r²SCAN+rVV10 predicts that ZrSeCl [Pmmn] (anion: Se) has a hydrolysis reaction energy ΔE for H2Se generation of -0.56 eV per H₂O.